| Crystal | Space group | Case | Theory | Remark | Surface energy [J/m2] |
|---|---|---|---|---|---|
| (110) Cr5V4 surface | #139 | 12.2 Å film | HSEsol | doubtful: it includes the strain energy of another functional's geometry | 3.38 |
| (10-10) hP6-tungsten diboride surface | - | 10.1 Å film | r²SCAN | - | 3.29 |
| (101) B11 AgTi surface | - | 5.4 Å film | EAM (force field) | - | 1.30 |
| (010) GeNiPt5Si2 surface | #38 | 11.5 Å film | r²SCAN | - | 1.52 |